We ran ωB97X-D3(BJ) on gaseous ReF (name: rhenium monofluoride) (remark: a ground state's spin is unsure) and found that its zero-point energy correction is 0.043 eV and its harmonic vibrational frequency is 697 1/cm.
When an O atom (bonded to 1 Ga and 2 Zn; 3.49 Å from the defect) at interstitial H (charge -1; as a hydroxyl; nearest metals Ga at 2.5 Å, Ga at 2.5 Å, Zn at 2.9 Å, Ga at 3.0 Å and Ga at 3.2 Å) in amorphous GaZnO_x (Ga/Zn = 2/1) is calculated with HSE06 on r2SCAN geometries (remark: such values missed their lab check; a learned potential made the glass; metals trap two of the electrons, and in HSE06 such forms are almost never as stable as charge +1; includes a lasting rearrangement of the glass; the sign means little, as η is near 1), the oxygen-17 quadrupolar coupling C_Q is 4.49 MHz.
We ran HSE06 on H on C's site in B4C (Cm) (on the 2a site with 4 B neighbours at a mean 1.56 Å) and found that its shortest H–B bond length, q = +1 is 1.26 Å, its distance of the H atom from the lattice site, charge +1 is 0.89 Å, its shortest H–B bond length, q = 0 is 1.31 Å, its distance of the H atom from the lattice site, charge 0 is 0.92 Å, its shortest H–B bond length, q = -1 is 1.25 Å and its distance of the H atom from the lattice site, charge -1 is 0.94 Å.
We ran HSE06 on r2SCAN+rVV10 geometries on tetragonal P42/nmc HfO2 with Ce substituting 18.8% of the cations (fully relaxed, single Hf26Ce6O64 SQS) (remark: not checked against measurements; the tetragonal cell is distorted, and is tetragonal only on average) and found that its calculated band gap Eg (counting any defect levels) is 3.8 eV.
We ran r2SCAN on r2SCAN+rVV10 geometries on Er dopant on the Hf site at the 180° (010) domain wall in orthorhombic Pca2_1 Hf0.5Zr0.5O2 (Pbca-type DW (tetragonal-mode reversal, no polar-layer shift), alternating (001) cation planes, charge state -1, defect site (0, 0, 0) of the nonpolar parent, 53 Å² of DW per defect, DW migration with O crossing the cation plane) (remark: not checked against measurements; uncorrected for its images' field, which can attract the wall) and found that its ΔE‡ of the domain-wall step through the defect, easier direction is 0.876 eV, its activation energy for the domain wall to step through the defect (harder direction) is 0.907 eV, its overall DW propagation barrier across the defect site (easier direction) is 0.876 eV and its largest overall uphill energy for the domain wall to get past the defect, harder of the two directions is 0.907 eV.
We ran rev-vdW-DF2//r2SCAN+rVV10 on the reaction SbCl3(g) → SbCl2* + Cl* (dissociative adsorption; the two halves go to the two atoms of one dimer) at whichever two nearby dimer atoms give the lowest path (bare Si and bare Si) on 2×1 reconstruction of the clean Si(001) surface (in-plane supercell area 2.36 nm²) (remark: not checked against measurements) and found that its adsorption energy before reaction (negative if bound) is -0.75 eV and its reaction energy from separated reactants to product is -2.94 eV.
When an O atom (bonded to 2 In and 2 Ga; 2.73 Å from the defect) at an O vacancy (charge +2; the missing O was bonded to 1 In and 2 Ga; nearest metals Ga at 2.3 Å, Ga at 2.3 Å, Ga at 2.6 Å, Ga at 2.8 Å and In at 3.1 Å) in amorphous InGaO_x (In/Ga = 1/1) is calculated with LAK on r2SCAN geometries (remark: such values missed their lab check; a learned potential made the glass), the oxygen-17 quadrupolar coupling C_Q is 3.36 MHz.
When S in place of one Si atom 3.0 Å below the Co/Si-terminated CoSi(100) surface is calculated with r2SCAN+rVV10 on rescaled rev-vdW-DF2 geometries (remark: the same calculation in rev-vdW-DF2 missed its lab check on pure metals; the slab may have a lower magnetic state; the clean slab may be magnetic), the reaction energy for substituting S for Si, consuming H2S(g) and releasing H2(g) and Si(s) is 2.03 eV.
When the reaction H2* → 2 H* on Rh(111) precovered with 6.0 I per nm² (1.01 nm² cell) is calculated with optB88-vdW//rev-vdW-DF2 (remark: the same calculation in rev-vdW-DF2 missed its lab check on clean surfaces' barriers), the forward activation barrier from the adsorbed reactant is 0.05 eV, the reverse activation barrier from the separately adsorbed products is 0.34 eV, the transition-state energy referenced to the vapor-phase reactant is -0.16 eV and the transition-state destabilization relative to the clean surface, both energies referenced to the gas (positive = less stable) is 0.19 eV.
When the WCl/W(110) adsorption system is calculated with r2SCAN+rVV10//rev-vdW-DF2 (remark: the same calculation in rev-vdW-DF2 missed its lab check; some starts fell apart, so it may be short-lived), the formation energy referenced to solid W and gas-phase HCl and H2 is -0.78 eV.
We ran LAK ΔSCF on r2SCAN geometries on an In atom (neighbours O at 2.17, 2.17, 2.19, 2.21, 2.21 and 2.24 Å; nearest metal Zn at 2.97 Å) in amorphous In-Ga-Zn oxide (In:Ga:Zn = 1:3:6) (defect-free, quenched sample 1) (remark: not checked against measurements; a learned potential made the glass) and found that its XPS chemical shift ΔEb of the In 3d level relative to its mean in the defect-free film is -0.14 eV.
We ran HSE06 on r2SCAN+rVV10 geometries on a free-standing (010) film of 3 cation layers cut from polar orthorhombic (Pca21) Hf0.5Zr0.5O2 (polar axis c, Hf and Zr in alternate planes, bare) (remark: not checked against measurements; it may have no barrier to the lower form; only metastable) and found that its surface energy σ (mean of both faces) is 2.1 J/m², its relative energy ΔE referenced to monoclinic P21/c bulk is 1252.3 meV per cation and its absolute electrostatic potential energy difference between the vacuum regions on either side of the slab is 0.11 eV.
When the gas-phase dissociative electron attachment e⁻ + AlCp → Al + Cp⁻ is calculated with ωB97M-V//ωB97X-D3(BJ) (remark: not checked against measurements), the thermochemical threshold at 0 K is 2.32 eV.
We ran transition-state theory on HSE06-D3(BJ)//r2SCAN+rVV10 on MoCl5 adsorbed on a full inhibitor layer of ethanol (bound by EtOH + OH* → C2H5O* + H2O; 5.6 per nm²), less one molecule per cell, on Cu2O(100) with a bridging OH density of 5.6 nm⁻², as a model of the native oxide on Cu (in-plane cell area 1.43 nm²) (remark: not checked against measurements; with estimated vibrations) and found that its Arrhenius desorption activation energy of the intact molecule at 400 °C is 1.74 eV, its log10 of the rate coefficient for molecular desorption in s⁻¹ at 250 °C is 0.6, its log10 of the rate coefficient for molecular desorption in s⁻¹ at 400 °C is 4.4 and its log10 of the rate coefficient for molecular desorption in s⁻¹ at 550 °C is 6.8.
We ran rev-vdW-DF2//r2SCAN+rVV10 on NH2/In0.5Ga0.5As(110), clean surface (coverage 0.69 × 10¹⁴ cm⁻², molecular state) (remark: the same calculation in r2SCAN+rVV10 missed its lab check; the alloy is an ordered stand-in) and found that its adsorption energy E_ads (negative = exothermic) is -1.87 eV.
When the gas-phase reaction Nb(CH3)3Cl2 → Nb(CH3)Cl2 + C2H6 is calculated with r2SCAN+rVV10//PBE0-D3(BJ) (remark: not checked against measurements), the heat of reaction, ΔH, at 298 K is 99.9 kJ mol⁻¹.
When dissociative ionization of gaseous CuCl(OH2) to CuCl⁺ + H2O + 2e⁻ by electron impact is calculated with ωB97M-V//ωB97X-D3(BJ) (remark: not checked against measurements), the thermochemical threshold at 0 K is 11.19 eV.
When polar orthorhombic (Pca21) ZrO2 with B on 6.25% of the cation sites and compensating vacancies on 1.56% of the O sites (stress-free, one quasi-random Zr30B2O63 cell) is calculated with r2SCAN (remark: not checked against measurements), the ⟨ε∞⟩ is 4.87.
We ran PBE0-D3(BJ)/SMD//B3LYP-D4 on the aqueous cleavage of the Si-O bond of Si(OSiH3)(OH)2-OH (a cluster model of SiO2) by HF with H3O⁺ (3 further explicit waters, etchant at 1 mol/L, its parts already together, associative path) (remark: this method missed its lab check) and found that its free energy of activation ΔG_act (25 °C, max. rise from reactants or any prior minimum) is 67.8 kJ mol⁻¹ and its base-10 logarithm of the per-bond Eyring rate in s⁻¹ at 25 °C and a pre-associated etchant concentration of 1 mol L⁻¹ is 0.9.
When the etch step (*N)2(*NH)Si(NH2) + HF(g) + HF(g) → (*N)2(*NH)SiF + HF(g) + NH3(g) (HF replacing NH2, with a second HF as the proton's relay) on β-Si3N4(0001) with 6.0 × 10^14 cm⁻² NH2 and 6.0 × 10^14 cm⁻² NH (1.50 nm² slab cell) is calculated with ωB97M-V//r2SCAN+rVV10 (remark: r2SCAN+rVV10 missed its lab check on barriers; a higher saddle may lie on the way; the saddle covers only a later part of the step), the activation energy from an intermediate is 1.12 eV and the apparent activation barrier relative to the separated reactants is -0.30 eV.
We ran r2SCAN-D4//ωB97X-D3(BJ) on the gas-phase dissociative electron attachment e⁻ + HfF3(NH3) → HfF2(NH3)⁻ (as loosely held pieces) + F (remark: not checked against measurements) and found that its thermochemical threshold at 0 K is 6.78 eV.
We ran scalar-relativistic MP2 on a neutral Ne atom interacting with a neutral Sb atom in vacuum (lowest state found, impact parameter b = 0, vs. Ecm) (remark: not checked against measurements) and found that its classical turning point at 1000 eV is 0.500 Å and its classical turning point at 3000 eV is 0.331 Å.
When one H2O molecule in carbon-doped oxide (SiCOH) with one CH3 per Si (amorphous Si22C22O33H66 model) (at the TS, bottleneck of one cell, d(center–nearest atom) = 1.41 Å in the unperturbed host, guest–host d_min = 2.10 Å for H···O) is calculated with r2SCAN+rVV10 (remark: the glass is a bond-switching model), the highest harmonic eigenfrequency of the guest with the glass immobilised is 3830 1/cm, the guest harm. vib. freq. (2nd highest, glass fixed) is 3690 1/cm, the 3rd highest harmonic frequency from the guest-only partial Hessian is 1620 1/cm, the 4th highest harmonic vibrational wavenumber of the guest in the rigid glass is 480 1/cm, the 5th highest harmonic vibrational wavenumber of the guest in the rigid glass is 390 1/cm and the 6th highest harmonic vibrational wavenumber of the guest in the rigid glass is 330 1/cm.
We ran r2SCAN on Mg on Ga's site at the Ga core of the Lomer edge dislocation in GaAs (F-43m) (Burgers vector 1/2⟨110⟩, line along ⟨110⟩, glide plane (001), core structure: 5/7 ring, one defect per 16.0 Å of line) (remark: this method missed its lab check in Si; includes the potential of a charged line, which depends on the cell; the crystal between the cell's cores is strongly sheared) and found that its binding energy to the dislocation (positive = attractive) at a Fermi level 0.24 eV above the VBM is 0.41 eV and its binding energy to the dislocation (positive = attractive) at a Fermi level 0.37 eV above the VBM is 0.41 eV.
We ran ωB97M-V//ωB97X-D3(BJ) on the gas-phase dissociative electron attachment e⁻ + InMe(OSiMe3) → InMe + OSiMe3⁻ (remark: not checked against measurements) and found that its thermochemical threshold at 0 K is -0.25 eV.
When the gas-phase dissociative ionization e⁻ + InCl2(OMe) → InCl(OMe)⁺ + Cl + 2 e⁻ is calculated with ωB97M-V//ωB97X-D3(BJ) (remark: not checked against measurements), the thermochemical threshold at 0 K is 11.50 eV.
We ran PBEsol on cubic copper (Fm-3m, no. 225) ([111] tensile deformation with full transverse and shear relaxation) (remark: not checked against measurements; in r2SCAN an instability sets in before the peak) and found that its critical engineering strain εc at peak tensile stress is 22.5 %.
We ran optB88-vdW//rev-vdW-DF2 on Mo(OH)Cl* dissociation to MoCl* + OH* on β-Mo2N(001) (Mo/N termination) (remark: the same calculation in rev-vdW-DF2 missed its lab check) and found that its forward activation barrier from the adsorbed reactant is 1.14 eV.
When K at the fcc Au Σ9 (221)[1-10] symmetric tilt GB (most compressed Au substitutional site, solute coverage 1/0.77 nm⁻²) is calculated with r2SCAN (remark: this method missed its lab check), the E_seg relative to a substitutional site in bulk Au (negative if bound) is -0.10 eV.
When an O vacancy with added H and F near the interface of amorphous HfO2 on amorphous InGaZn4O7 (0.6 Å into the amorphous InGaZn4O7 from interface 1) is calculated with HSE06 (remark: one site in one model), the net magnetic moment (spin only) in charge state +2 is 0.00 Bohr magnetons.
When ZrO2 + 6.25 at.% Sc (cation basis), orthorhombic Pbca, antipolar, with 1.56% of O sites empty to balance the dopant charge (fully relaxed, single Zr30Sc2O63 SQS) is calculated with r2SCAN+rVV10 (remark: not checked against measurements), the E − E_Pca2_1 is -10.1 meV per formula unit.
When the O-site N dopant in amorphous InGaZnO (In/Ga/Zn = 1/1/4) (relative to half a molecule each of N2 and O2, electron chemical potential at the CBM, O site with original nearest neighbours Zn at 1.90, 1.91 Å and In at 2.07 Å) is calculated with r2SCAN (remark: a learned potential made the glass; not checked against measurements, and a related check on crystals missed; one site in one model; may include the glass's own relaxation), the ΔEf (charge -1) is 3.99 eV.